formula & system & functional & remark & ¹⁷O quadrupolar coupling constant C_Q [MHz] \\
\hline
amorphous InGaZnO4 (cooled at 3 K/ps) & O atom (bonded to 3 Ga; 3.82 Å from the defect) at interstitial H (charge -1; as H on metal; nearest metals Zn at 1.7 Å, In at 1.8 Å, In at 2.8 Å, Ga at 3.3 Å and Zn at 3.5 Å) & LAK on r2SCAN geometries & such values missed their lab check; a learned potential made the glass; usually not the lowest form at this charge & 3.90 \\